Computed values

SiS2 in I4/mcm by TASK -> mean electron mass 0.91 electron masses
Pb₄MgSSe₄ in #87, (001) plane strained biaxially by +1% by DFT (r2SCAN) -> mean electron mass 0.23 electron masses
C₆Br₄O₆Ru₂ in #12, +3.6% [100]/[010] shear strain by rVV10 (remark: doubtful) -> mean electron mass 3.30 electron masses
C₅H₃I₂N in #42, at 3 GPa by DFT (LDA) -> mean electron mass 0.68 electron masses
Zr₃PtS₆Se₂ in #166 by DFT (r2SCAN) -> mean electron mass 0.46 electron masses
Cd₂Mg₂SSe₃ in #156 by DFT (PBEsol) -> mean electron mass 0.14 electron masses
OsO₂F₄ in #169, (0001) plane strained biaxially by +1.5% by r2SCAN+rVV10+SOC (remark: doubtful) -> mean electron mass 6.37 electron masses
CsPCl₆ in #216 by SCAN -> mean electron mass 0.83 electron masses
RbCl2 in I4/mmm, +1.5% biaxial strain in the (110) plane by HISS -> mean electron mass 1.38 electron masses
Ba₄GeBr₁₀ in #87 by hybrid DFT (HSE06) -> mean electron mass 1.46 electron masses
ordered GaP₀.₂₅As₀.₇₅ in #38 by DFT (r2SCAN) -> mean electron mass 0.08 electron masses [experiment: GaP0.25As0.75 (alloy, F-43m): electron mass = 0.15 m_e (5.7e+18 carriers per cm³, 300 K, n-type, reflectivity and Faraday rotation)]
YPS in #227, uniaxial strain ε = +1% along [110] by BLYP -> mean electron mass 0.38 electron masses
ZnCsP in #187, uniaxial strain ε = -2.4% along [11̄00] by DFT (r2SCAN) (remark: doubtful) -> mean electron mass 0.58 electron masses
SnSi₂O₆ in #21, (001) plane strained biaxially by +2.4% by rev-vdW-DF2 -> mean electron mass 0.59 electron masses
magnesium germanium diphosphide in #122 by DFT (LDA) (remark: doubtful) -> mean electron mass 0.34 electron masses
MgBi2O6 in P-31m by DFT (PBEsol) (remark: doubtful: the gap is so narrow that the bands may be inverted) -> mean electron mass 0.13 electron masses
MoMg₂O₅ in #63, at 15 GPa by DFT (PBEsol) -> mean electron mass 1.19 electron masses
LiIO3 in P63, +2% uniaxial strain along [0001], other dimensions held by DFT (r2SCAN) -> mean electron mass 0.76 electron masses
Ge₅Si₂ in #160, at 6 GPa by LAK -> mean electron mass 0.28 electron masses
Si₂CN₄ in #41, (010) plane strained biaxially by -4.5% by hybrid DFT (HSE06) -> mean electron mass 0.75 electron masses
SrClI in C2/m by HSE06+D3(BJ) -> mean electron mass 0.33 electron masses
BaCaMg4P4 in Cmme by LMBJ -> mean electron mass 0.35 electron masses
Al₂Te₂ClBr in #8 by HSE06+D3 -> mean electron mass 0.36 electron masses
GaBN₂ in #115, uniaxial strain ε = +1% along [110] by hybrid DFT (HSE06) (remark: doubtful: the result may have an error that comes from the set-up or the analysis) -> mean electron mass 0.44 electron masses